Computed values

In2SeS (space group P-3m1) / LAK / calculated electronic band gap 1.3 eV
Cu3TaSe3S (space group No. 160) / GLLB-SC / calculated electronic band gap 2.6 eV